First-principles data

crystal	symmetry	system	theory	remark	¹¹B isotropic HFCC [MHz]	¹¹B anisotropic hyperfine constant b (A∥ = a + 2b) [MHz]
cubic BN	F4̄3m	Mn replacing B, charge +2, spin 1, about Td symmetry, nucleus: B with 4 N at 1.55 to 1.56 Å, 5.13 Å from the atom with the most spin, mean of 12 alike	DFT-HSE06	in a test radical the isotropic part was over 25% off the all-electron value	0.27	0.14